Calculated properties

crystal & system & method & remark & ground-state Bader charge of W [e] & net Bader charge of the core-ionized tungsten atom, core-hole charge included [e] \\
\hline
bare W(110) slab & surface W atom (bonded to 10 W, and to Mo of the adsorbate; 0.1 Å below the adsorbate-free surface's top heavy atom) beside intact adsorbed MoO2Cl2, θ = 0.88 nm⁻² & r2SCAN on r2SCAN+rVV10 geometries & partly dissociated, with a bond stretched by over 18%; at best metastable, as a reacted form is lower & 0.03 & -0.57 \\